Calculated properties

amorphous indium tin zinc oxide (In:Sn:Zn = 1:1:1 in atomic ratio) with interstitial hydrogen, 150-atom sample no. 6
functional: DD-PBE0 + transition-state theory with r2SCAN prefactors
remark: a learned potential made the glass; the activation energy is too high, to judge by measurements on In-Ga-Zn oxides
activation energy of the defect's diffusivity (charge +1, 100 to 400 °C): 1.40 eV
log10 of the diffusivity's Arrhenius prefactor in cm²/s (charge +1, 100 to 400 °C): -1.1

amorphous indium silicon zinc oxide (In:Si:Zn = 3:1:2 in atomic ratio) with interstitial hydrogen, mean over samples
functional: DD-PBE0 + transition-state theory with r2SCAN prefactors
remark: a learned potential made the glass; the activation energy is too high, to judge by measurements on In-Ga-Zn oxides
activation energy of the defect's diffusivity (charge +1, 100 to 400 °C): 1.18 eV

interstitial H in amorphous In-Si-O with an In/Si atomic ratio of 5/1, 155-atom sample no. 3
functional: HISS + transition-state theory with r2SCAN prefactors
remark: a learned potential made the glass; the activation energy is too high, to judge by measurements on In-Ga-Zn oxides
activation energy of the defect's diffusivity (charge +1, 100 to 400 °C): 1.50 eV
log10 of the diffusivity's Arrhenius prefactor in cm²/s (charge +1, 100 to 400 °C): -1.4

interstitial H in amorphous In-W-O with an In/W atomic ratio of 5/1, 165-atom sample no. 6
functional: DD-PBE0 + transition-state theory with r2SCAN prefactors
remark: a learned potential made the glass; the activation energy is too high, to judge by measurements on In-Ga-Zn oxides
activation energy of the defect's diffusivity (charge +1, 100 to 400 °C): 1.49 eV
log10 of the diffusivity's Arrhenius prefactor in cm²/s (charge +1, 100 to 400 °C): 0.1

interstitial H in amorphous In-Mg-O with an In/Mg atomic ratio of 5/1, mean over samples
functional: HISS + transition-state theory with r2SCAN prefactors
remark: a learned potential made the glass; the activation energy is too high, to judge by measurements on In-Ga-Zn oxides
activation energy of the defect's diffusivity (charge +1, 100 to 400 °C): 1.32 eV

V_O in amorphous In-Ga-Zn-O (In:Ga:Zn = 2:1:1 at. ratio), 171-atom sample no. 2
functional: DD-PBE0 + transition-state theory with r2SCAN prefactors
remark: a learned potential made the glass; not checked against measurements; corrected for the glass's own relaxation
activation energy of the defect's diffusivity (charge +2, 100 to 400 °C): 1.24 eV
log10 of the diffusivity's Arrhenius prefactor in cm²/s (charge +2, 100 to 400 °C): -0.5

amorphous indium tin zinc oxide (In:Sn:Zn = 3:1:2 in atomic ratio) with interstitial hydrogen, mean over samples
functional: HSE06 + transition-state theory with r2SCAN prefactors
remark: a learned potential made the glass; the activation energy is too high, to judge by measurements on In-Ga-Zn oxides
activation energy of the defect's diffusivity (charge +1, 100 to 400 °C): 1.08 eV

amorphous indium gallium zinc oxide (In:Ga:Zn = 4:1:1 in atomic ratio) with interstitial hydrogen, 174-atom sample no. 3
functional: DD-PBE0 + transition-state theory with r2SCAN prefactors
remark: a learned potential made the glass; the activation energy is too high, to judge by measurements
activation energy of the defect's diffusivity (charge +1, 100 to 400 °C): 1.13 eV
log10 of the diffusivity's Arrhenius prefactor in cm²/s (charge +1, 100 to 400 °C): -2.3

amorphous indium tin zinc oxide (In:Sn:Zn = 4:1:1 in atomic ratio) with interstitial hydrogen, 150-atom sample no. 1
functional: r2SCAN + transition-state theory
remark: a learned potential made the glass; the activation energy is too high, to judge by measurements on In-Ga-Zn oxides
activation energy of the defect's diffusivity (charge +1, 100 to 400 °C): 0.98 eV
log10 of the diffusivity's Arrhenius prefactor in cm²/s (charge +1, 100 to 400 °C): -1.7

interstitial H in amorphous SnO2, 156-atom sample no. 6
functional: r2SCAN + transition-state theory
remark: a learned potential made the glass; the activation energy is too high, to judge by measurements on In-Ga-Zn oxides
activation energy of the defect's diffusivity (charge +1, 100 to 400 °C): 1.32 eV
log10 of the diffusivity's Arrhenius prefactor in cm²/s (charge +1, 100 to 400 °C): -1.6

an O vacancy in amorphous In-Ga-Zn oxide (In:Ga:Zn = 2:3:1), 174-atom sample no. 4
functional: HSE06 + transition-state theory with r2SCAN prefactors
remark: a learned potential made the glass; not checked against measurements; corrected for the glass's own relaxation
activation energy of the defect's diffusivity (charge +2, 100 to 400 °C): 1.22 eV
log10 of the diffusivity's Arrhenius prefactor in cm²/s (charge +2, 100 to 400 °C): -1.0